r2SCAN+rVV10 gives O/Nb(110) with 19.6 O atoms nm⁻² adsorbed on the originally clean surface (0.92 nm² cell) (remark: a rebuilt layer, which a real surface needn't reach; from a provisional projection) an avg. O-Nb ICOHP (added O bonded to 5 Nb, ≥1 of them over 0.6 Å above it) of -3.05 eV and a mean ICOBI bond order of O–Nb bonds for an added O atom bound to 5 Nb with at least one of them over 0.6 Å higher than itself of 0.36.